Simulation summary

HSE06+D3 run on GaTeI in Pnnm, No. 58 finished: calculated band gap = 2.38 eV
r2SCAN run on UV2O8 in Cmm2, No. 35 finished: energy of formation = -2.71 eV/atom
r2SCAN+rVV10 run on TlLaSnCl6 in P3, No. 143 finished: static permittivity = 18.9
r2SCAN run on β-CsPbBr3 finished: electronic permittivity = 4.12
r2SCAN+rVV10 run on In9Ta4F24 in P-1, No. 2 finished: density = 5.75 g/cm³, energy above competing phases = 30 meV/atom, cohesive energy = 4.81 eV/atom, states at Fermi level = 0.05 per eV per atom
PBEsol run on CeZr2O6 in Pca2_1, No. 29 finished: volume = 11.9 Å³/atom
r2SCAN run on Cd4Al6O12Se in I-43m, No. 217, temperature: 300 finished: lattice thermal conductivity in its best direction at 300 K by the Boltzmann equation in r2SCAN = 7.79 W/(m K), mean lattice thermal conductivity with one isotope of each element at 300 K by the Boltzmann equation in r2SCAN = 7.89 W/(m K), share of the heat-carrying phonons' scattering that is by four-phonon collisions at 300 K by the Boltzmann equation in r2SCAN = 8 %, free path beyond which half of the heat is carried at 300 K by the Boltzmann equation in r2SCAN = 168.2 nm
r2SCAN+rVV10 run on MgCr2O7 in R-3, No. 148 finished: density = 2.53 g/cm³, energy above competing phases = 19 meV/atom, cohesive energy = 4.97 eV/atom
r2SCAN+rVV10 run on ordered BaSnSe1.5S0.5 in Pm, No. 6 finished: energy of formation = -1.46 eV/atom
r2SCAN run on YSbSe in P4/nmm, No. 129 finished: mean absorption of a small sphere in water from 700 to 1350 nm = 6.3 μm² per μm³, mean absorption of a small sphere in water from 400 to 700 nm = 18.8 μm² per μm³
r2SCAN+rVV10 run on Na2MgF4 in Pbam, No. 55 finished: net moment = 0.00 μB/atom
HSE06 run on ordered NbPtGa0.5Al0.5 in P-4m2, No. 115 finished: electronic permittivity = 21.10, lowest optical vibration at Γ = 120 cm⁻¹, highest vibration at Γ, with the longitudinal shift = 328 cm⁻¹
r2SCAN run on ZnTi3N2 in P-3m1, No. 164 finished: calculated band gap = 0.00 eV
r2SCAN run on Ba2HfSbO6 in Cmmm, No. 65 finished: energy of formation = -2.90 eV/atom
r2SCAN, from the optical spectrum run on Li2PdSb in F-43m finished: plasma energy of the free electrons = 6.01 eV
r2SCAN run on KFeZnAs2 in I-4m2, No. 119 finished: volume = 22.6 Å³/atom
r2SCAN run on SrYbRh4 in F-43m, No. 216 (remark: the magnetic order is undecided) finished: net moment = 0.00 μB/atom
r2SCAN+rVV10 run on ZrPO3N in Ima2, No. 46 finished: net moment = 0.00 μB/atom
r2SCAN+rVV10 run on CdSb2S3Br2 in P-3m1, No. 164 finished: energy of formation = -0.54 eV/atom
r2SCAN+rVV10 run on RaAgO2 in P4/mmm finished: energy of formation = -1.56 eV/atom
HSE06 run on GeP2 in P-42_1m, No. 113 finished: calculated least direct gap = 2.00 eV
r2SCAN+rVV10 run on Mg3(BO3)2 in R-3c, No. 167 finished: density = 3.15 g/cm³, energy above competing phases = 171 meV/atom, cohesive energy = 5.95 eV/atom; vs measured: Mg3(BO3)2 (kotoite, Pnnm): density = 3.1 g/cm³ (natural mineral)
HSE06 run on RbAg(IO3)4 in C2, No. 5 finished: calculated band gap = 2.42 eV
r2SCAN with independent particles and HSE06's gap run on NaSbSCl2 in Cmcm, No. 63, gap: HSE06, wavelength: 589, thickness: 500 finished: spread of the onset of absorption between polarisations = 0.40 eV, absorption coefficient at 589 nm = 0.00 per μm, limiting solar efficiency of a film 500 nm thick = 2.4 %, electronic permittivity by independent particles = 3.67, Abbe number = 15.1
r2SCAN+rVV10 run on CsSnTaS5 in P1, No. 1 finished: energy of formation = -1.01 eV/atom
an optimally tuned hybrid (PBE-based) run on Li2AlO2F in P-3m1, No. 164 finished: calculated excess of the least direct gap over the band gap, by the optimally tuned hybrid = 0.00 eV, tuned share of exact exchange at short range = 35.9 %, spread of the Wannier function that it's tuned on = 0.84 Å²
r2SCAN run on brannerite-type CdV2O6 (remark: without LO-TO splitting) finished: top optical phonon = 918 cm-1
r2SCAN+rVV10 run on RhReAs2Te2 in Pc, No. 7 finished: static permittivity = 31.9
r2SCAN+rVV10 run on Ca3H4Br2 in I4/mmm, No. 139 finished: mean electron mass = 0.85 m_e
a learned potential, quasi-harmonic to first order, on a structure that the potential relaxed and DFT didn't run on CaPrPdZn3 in R3m, No. 160 finished: mean linear thermal expansion at 300 K by a learned potential = 19.5 10⁻⁶/K, mean Grüneisen parameter at 300 K by a learned potential = 1.98, thermal pressure coefficient at 300 K by a learned potential = 4.04 MPa/K, thermal expansion along a at 300 K by a learned potential = 18.2 10⁻⁶/K, thermal expansion along b at 300 K by a learned potential = 18.2 10⁻⁶/K, thermal expansion along c at 300 K by a learned potential = 22.0 10⁻⁶/K
r2SCAN run on zircon-type ZrSiO4 finished: energy of formation = -3.42 eV/atom; vs measured: formation enthalpy = -2033.4 kJ/mol (zircon)
r2SCAN+rVV10 run on KTlTe2 in P-6m2, No. 187 finished: volume = 40.8 Å³/atom